Calculated properties

With rev-vdW-DF2, we obtain for TiCp(NH) adsorbed on N/Ti-terminated TiN(100) a d_min(Ti–N), adsorbate Ti to surface N of 1.98 Å, a shortest bond between an Ti atom of the adsorbate and an Ti atom of the surface of 2.83 Å, a d_min(N–Ti), adsorbate N to surface Ti of 2.05 Å, a longest Ti–C bond in the adsorbed species of 2.39 Å, a longest carbon-carbon bond length in the adsorbate of 1.43 Å and a Ti–N bond distance in the adsorbate of 1.84 Å.